Computed values

Compound	Space group	Method	Frequency of the lowest Γ-point optical mode (negative values denote imaginary frequencies) [1/cm]	ε_∞ (isotropic average)	Orientationally averaged refractive index in the long-wavelength limit
ordered In₀.₂₅Al₀.₇₅P₀.₇₅As₀.₂₅	Pmm2	r²SCAN	75.53	8.043	2.836